Simulation summary

We ran HISS on AuIn2Ni in R3m and found that its N(E) within ~0.2 eV of EF is 0.365 states/eV per atom and its average vF is 8.231 10⁵ m/s.
When C2GePb5 in Pmm2 is calculated with PBEsol (remark: doubtful), the N(E) within ~0.2 eV of EF is 0.330 states/eV per atom.
We ran AM05 on W2Co in I4/mcm and found that its N(E) within ~0.2 eV of EF is 0.841 states/eV per atom.
When Mn5Si in Cmmm (at 4 GPa) is calculated with OFR2, the N(E) within ~0.2 eV of EF is 1.093 states/eV per atom, the electron spin polarization in an energy window around EF is 38.14 % and the maximum local spin moment is 2.215 Bohr magnetons.
We ran r2SCAN on Co2FeNPd in P4/mmm ([110]–[001] shear strain: +3.38%) and found that its N(E) within ~0.2 eV of EF is 0.571 states/eV per atom, its electron spin polarization in an energy window around EF is -74.99 %, its maximum local spin moment is 2.938 Bohr magnetons, its E_strain is 3.173 meV per atom and its shear stress σs is 2.713 GPa.
We ran LDA on Co3Fe2 in I4/mmm and found that its N(E) within ~0.2 eV of EF is 0.846 states/eV per atom, its electron spin polarization in an energy window around EF is -61.00 % and its maximum local spin moment is 2.582 Bohr magnetons.
When Cu3AsS4 in P-43m (at 0.5 GPa) is calculated with PBEsol, the N(E) within ~0.2 eV of EF is 0.305 states/eV per atom.
We ran optPBE-vdW on AlS4W in Cmmm ([100]–[001] shear strain: +3.6%) and found that its N(E) within ~0.2 eV of EF is 0.618 states/eV per atom, its E_strain is 4.779 meV per atom and its shear stress σs is 2.171 GPa.